Calculated properties

1. Si on B's site beside an adatom of H in free-standing monolayer h-BN: r²SCAN+rVV10 (remark: depends on the cell's size; not checked against measurements) formation energy when neutral (from diamond-structure Si, H2 gas and α-B) 1.19 eV
2. substitutional tungsten on the molybdenum sublattice of an unsupported 2H-MoS$_2$ monolayer at 4% tensile biaxial strain: rev-vdW-DF2 (remark: not checked against measurements) formation energy when neutral (from bcc W and bcc Mo) 0.16 eV
3. Nb substituting for W next to Cl substituting for S in free-standing single-layer 2H-WS$_2$: HSE06 hybrid DFT (remark: not checked against measurements) formation energy when neutral (from bcc Nb, Cl2 gas, bcc W and α-S) -0.91 eV
4. Re substituting for Mo next to O substituting for Se in free-standing single-layer 2H-MoSe$_2$: r²SCAN+rVV10 (remark: a lower bound, as the guest's own compounds aren't counted; not checked against measurements) formation energy when neutral (Mo-rich, with Re from hcp Re and O from O2 gas) -0.61 eV, formation energy when neutral (Se-rich, with Re from hcp Re and O from O2 gas) -1.64 eV